First-principles data

compound & symmetry & case & functional & result \\
\hline
CdAl₄As₄S & No. 160 & (101̄0)-plane biaxial strain: +1%, cell clamped out of plane & SevenNet-l3i5 (machine-learned potential) & energy relative to the unstrained cell 2.143 meV/atom; mean in-plane stress, positive in tension 1.402 GPa \\
VF₅ & No. 85 & external pressure of 3 GPa & GW (G₀W₀@PBEsol) & computed band gap 7.15 eV \\